Compound, System, Method, Remark, Result
the reaction SiH3Cl* → SiH2Cl* + H* on Ni/Si-terminated NiSi(111) precovered with 1.9 (EtCp) per nm², 1.54 nm² cell, RPBE//rev-vdW-DF2, "an adsorbed state may be short-lived; no saddle, as the path falls straight to the products; the reactant is unbound in this method, so this means little", energy barrier of the proposed pathway from the adsorbed reactant 0.01 eV
reaction Al(CH3CH(CH2)CH3)2(hfac)* → Al(CH3CH(CH2)CH3)(hfac)* + CH3CH(CH2)CH3* on Al/Cu-terminated θ-CuAl2(101), hfac: hexafluoroacetylacetonate, optB88-vdW//rev-vdW-DF2, "the same calculation in rev-vdW-DF2 missed its lab check; the surface itself rearranges; the barrier may be far too high, as the top wasn't joined to the reactant; no saddle, as the path falls straight to the products; further bonds break past the saddle", energy barrier of the proposed pathway from the adsorbed reactant 0.38 eV
dissociation of adsorbed CF2 into adsorbed CF and F on Mo(110), -, RPBE//rev-vdW-DF2, "no saddle, as the path falls straight to the products", energy barrier of the proposed pathway from the adsorbed reactant 0.04 eV
Al(CH3CH(CH2)CH3)3Cl* → Al(CH3CH(CH2)CH3)3* + Cl* on the Al-terminated NiAl(100) surface, -, rev-vdW-DF2, this method missed its lab check; no saddle was found on the path, energy barrier of the proposed pathway from the adsorbed reactant 0.51 eV
surface reaction Mo(C6H6)2(NH3)(ads) → Mo(C6H6)2(ads) + NH3(ads) on Mo/N-terminated β-Mo2N(001), -, r²SCAN+rVV10//rev-vdW-DF2, "the same calculation in rev-vdW-DF2 missed its lab check; an adsorbate's ring lies on the surface, and has nearly left its metal; no saddle, as the path falls straight to the products; the top lies below the separated reactants or products", energy barrier of the proposed pathway from the adsorbed reactant 0.76 eV
reaction Ru(dmbd)(CO)3* → Ru(dmbd)(CO)2* + CO* on Ru(10-15) precovered with 5.9 CO per nm², "1.69 nm² cell, dmbd: 2,3-dimethylbutadiene", rev-vdW-DF2, "this method missed its lab check on clean surfaces' barriers; no saddle, and the path may rise further", energy barrier of the proposed pathway from the adsorbed reactant 0.30 eV
surface step Al(CH3O)(CH3)2* → Al(CH3O)(CH3)* + CH3* on Al-terminated ZrAl3(110) with the D0₂₃ structure, -, RPBE//rev-vdW-DF2, "no saddle, as the path falls straight to the products; the top lies below the separated reactants or products", "energy barrier of the proposed pathway from the adsorbed reactant -0.08 eV; maximum energy along the proposed reaction path, relative to the gas-phase reactant -1.03 eV"